DFT results

| Formula | System | Method | Remark | IR intensity per cell summed over both in-plane directions [km/mol] |
|---|---|---|---|---|
| (101)-oriented alpha-cristobalite SiO2 with 4.9 Q3 Si-OH surface sites per nm² | band of the bend of OH bonded to In and Si (one mode per cell) at the reacting site after the step In-O-H* + HfCl4 → In-O-HfCl3* + HCl (earlier: InMe3 binds at O-H and loses Me as CH4, then H2O replaces the grafted group's Me with OH, releasing CH4 (twice)), cell area 1.6 nm² | GGA-PBEsol | not checked against measurements; another conformer than in r2SCAN+rVV10; the product may have lower forms; rough, from few k-points | 81 |